Simulation summary

* Al4As5B2P (space group Cm): MACE-MPA-0 (machine-learned potential) bulk modulus 77 GPa